Computed values

We ran r2SCAN with spin–orbit coupling on electrons in rhombohedral Al4C3 and found that its Seebeck coefficient at 900 K (doping 1e+18 per cm³) is -672 μV/K, its Seebeck coefficient at 900 K (doping 1e+19 per cm³) is -474 μV/K, its Seebeck coefficient at 900 K (doping 1e+20 per cm³) is -278 μV/K and its Seebeck coefficient at 900 K (doping 1e+21 per cm³) is -96 μV/K.

We ran r2SCAN with spin–orbit coupling on holes in SmTaO4 (samarium tantalum oxide) [P2/c] and found that its Seebeck coefficient at 900 K (doping 1e+18 per cm³) is 800 μV/K, its Seebeck coefficient at 900 K (doping 1e+19 per cm³) is 602 μV/K, its Seebeck coefficient at 900 K (doping 1e+20 per cm³) is 406 μV/K and its Seebeck coefficient at 900 K (doping 1e+21 per cm³) is 225 μV/K.

When holes in InTiSbO6 [P-31c] is calculated with HSE06 with spin–orbit coupling, the Seebeck coefficient at 900 K (doping 1e+18 per cm³) is 884 μV/K, the Seebeck coefficient at 900 K (doping 1e+19 per cm³) is 685 μV/K, the Seebeck coefficient at 900 K (doping 1e+20 per cm³) is 487 μV/K and the Seebeck coefficient at 900 K (doping 1e+21 per cm³) is 288 μV/K.

When holes in MgPtF6 (magnesium platinum fluoride) [R-3] is calculated with r2SCAN with spin–orbit coupling (remark: The holes are so heavy that they may hop rather than move in bands, which the calculation assumes), the Seebeck coefficient at 900 K (doping 1e+18 per cm³) is 860 μV/K, the Seebeck coefficient at 900 K (doping 1e+19 per cm³) is 662 μV/K, the Seebeck coefficient at 900 K (doping 1e+20 per cm³) is 463 μV/K and the Seebeck coefficient at 900 K (doping 1e+21 per cm³) is 261 μV/K.

We ran r2SCAN with spin–orbit coupling on electrons in defect chalcopyrite CdIn2Te4 [I-4] and found that its Seebeck coefficient at 900 K (doping 1e+18 per cm³) is -472 μV/K, its Seebeck coefficient at 900 K (doping 1e+19 per cm³) is -293 μV/K, its Seebeck coefficient at 900 K (doping 1e+20 per cm³) is -186 μV/K and its Seebeck coefficient at 900 K (doping 1e+21 per cm³) is -111 μV/K.

When electrons in KYSiS4 [P21] is calculated with HSE06 with spin–orbit coupling, the Seebeck coefficient at 900 K (doping 1e+18 per cm³) is -678 μV/K, the Seebeck coefficient at 900 K (doping 1e+19 per cm³) is -480 μV/K, the Seebeck coefficient at 900 K (doping 1e+20 per cm³) is -282 μV/K and the Seebeck coefficient at 900 K (doping 1e+21 per cm³) is -98 μV/K.

When electrons in ordered Cs0.5Li0.5Br [P4/nmm] is calculated with r2SCAN with spin–orbit coupling, the Seebeck coefficient at 900 K (doping 1e+18 per cm³) is -513 μV/K, the Seebeck coefficient at 900 K (doping 1e+19 per cm³) is -317 μV/K and the Seebeck coefficient at 900 K (doping 1e+20 per cm³) is -145 μV/K.

We ran HSE06 with spin–orbit coupling on holes in Li(H2SeO3)(HSeO3) [Pc] and found that its Seebeck coefficient at 900 K (doping 1e+18 per cm³) is 780 μV/K, its Seebeck coefficient at 900 K (doping 1e+19 per cm³) is 582 μV/K, its Seebeck coefficient at 900 K (doping 1e+20 per cm³) is 384 μV/K and its Seebeck coefficient at 900 K (doping 1e+21 per cm³) is 187 μV/K.

When electrons in Ba3Zr2S7 (barium zirconium sulfide) [I4/mmm] is calculated with HSE06 with spin–orbit coupling, the Seebeck coefficient at 900 K (doping 1e+18 per cm³) is -554 μV/K, the Seebeck coefficient at 900 K (doping 1e+19 per cm³) is -358 μV/K and the Seebeck coefficient at 900 K (doping 1e+20 per cm³) is -168 μV/K.

We ran HSE06 with spin–orbit coupling on electrons in BaPt(SO4)2 [C2/m] and found that its Seebeck coefficient at 900 K (doping 1e+18 per cm³) is -775 μV/K, its Seebeck coefficient at 900 K (doping 1e+19 per cm³) is -577 μV/K, its Seebeck coefficient at 900 K (doping 1e+20 per cm³) is -378 μV/K and its Seebeck coefficient at 900 K (doping 1e+21 per cm³) is -172 μV/K.

We ran r2SCAN with spin–orbit coupling on holes in ZnHfN2 (zinc hafnium nitride) [P3m1] and found that its Seebeck coefficient at 900 K (doping 1e+18 per cm³) is 686 μV/K, its Seebeck coefficient at 900 K (doping 1e+19 per cm³) is 488 μV/K, its Seebeck coefficient at 900 K (doping 1e+20 per cm³) is 298 μV/K and its Seebeck coefficient at 900 K (doping 1e+21 per cm³) is 153 μV/K.

When electrons in ZnGaON [Pca21] is calculated with HSE06 with spin–orbit coupling, the Seebeck coefficient at 900 K (doping 1e+18 per cm³) is -445 μV/K, the Seebeck coefficient at 900 K (doping 1e+19 per cm³) is -252 μV/K and the Seebeck coefficient at 900 K (doping 1e+20 per cm³) is -95 μV/K.

We ran r2SCAN with spin–orbit coupling on electrons in K2S3 (potassium sulfide) [Cmc21] and found that its Seebeck coefficient at 900 K (doping 1e+18 per cm³) is -640 μV/K, its Seebeck coefficient at 900 K (doping 1e+19 per cm³) is -442 μV/K, its Seebeck coefficient at 900 K (doping 1e+20 per cm³) is -249 μV/K and its Seebeck coefficient at 900 K (doping 1e+21 per cm³) is -82 μV/K.

We ran r2SCAN with spin–orbit coupling on holes in ScGe2TaO8 [I-4m2] and found that its Seebeck coefficient at 900 K (doping 1e+18 per cm³) is 865 μV/K, its Seebeck coefficient at 900 K (doping 1e+19 per cm³) is 667 μV/K, its Seebeck coefficient at 900 K (doping 1e+20 per cm³) is 469 μV/K and its Seebeck coefficient at 900 K (doping 1e+21 per cm³) is 275 μV/K.

We ran HSE06 with spin–orbit coupling on electrons in KLi6TaO6 (potassium lithium tantalum oxide) [R-3m] and found that its Seebeck coefficient at 900 K (doping 1e+18 per cm³) is -803 μV/K, its Seebeck coefficient at 900 K (doping 1e+19 per cm³) is -604 μV/K, its Seebeck coefficient at 900 K (doping 1e+20 per cm³) is -406 μV/K and its Seebeck coefficient at 900 K (doping 1e+21 per cm³) is -204 μV/K.

When holes in Ag2ZnSiTe4 [I-4] is calculated with HSE06 with spin–orbit coupling, the Seebeck coefficient at 900 K (doping 1e+18 per cm³) is 613 μV/K, the Seebeck coefficient at 900 K (doping 1e+19 per cm³) is 417 μV/K, the Seebeck coefficient at 900 K (doping 1e+20 per cm³) is 235 μV/K and the Seebeck coefficient at 900 K (doping 1e+21 per cm³) is 96 μV/K.